Ge2Ga2S5 [No. 164] | DFT (LDA) | volume per atom 18.2 Å^3/atom
Zn3P2O8 [P-1], -1.5% uniaxial strain along [010] | DFT-r2SCAN | hole eff. mass (directional harmonic avg.) 1.716 m_e | elastic strain energy 0.600 meV per atom | σ (uniaxial, tension positive) -1.119 GPa
Ca5B3O9F [Cm], +6.75% shear strain between [100] and [010] | DFT-r2SCAN | threshold energy for strong absorption (10 per micrometer) 6.807 eV | power reflection coefficient at 589 nm 6.669 % | n(589 nm) 1.696 | absorption index k at 589 nm 0.000 | n(193 nm) 2.069 | absorption index k at 193 nm 0.092
Ba3Tb2O5Cl2 [No. 139], biaxially strained by +2.4% in the (110) plane | DFT-r2SCAN | maximum atom-resolved spin moment 5.835 μB
Cd2GeSiP4 [No. 82], fixed Pb2GeSiP4 cell | LAK | mean density of states in a window of roughly ±0.2 eV centred on EF 0.050 states/eV per atom
Ca2TiSnPN3 [No. 6], biaxially strained by -1.2% in the (001) plane | SOGGA | mean density of states in a window of roughly ±0.2 eV centred on EF 0.069 states/eV per atom
NbRuCoPt [No. 47] | BEEF-vdW | volume per atom 14.3 Å^3/atom
LuAgO2 [No. 194], [0001], [1-100] shear strain component = +2.25% | DFT-PBEsol | elastic strain energy 0.242 meV per atom | shearing stress 0.229 GPa
HgSnSTe [No. 119] | DFT (LDA) | mean density of states in a window of roughly ±0.2 eV centred on EF 0.317 states/eV per atom
C8H6O2 [No. 14] | PBEsol+D3(BJ) (remark: doubtful: it includes the strain energy of another functional's geometry) | ΔEf -0.13 eV per atom
Zn2SSe [No. 8], uniaxial strain ε = -0.5% along [100] | DFT (LDA) | effective mass of electrons 0.13 m_e
Co3Si [No. 63] | OFR2 | mean density of states in a window of roughly ±0.2 eV centred on EF 0.505 states/eV per atom | spin polarisation near the Fermi level -8.75 % | maximum atom-resolved spin moment 1.695 μB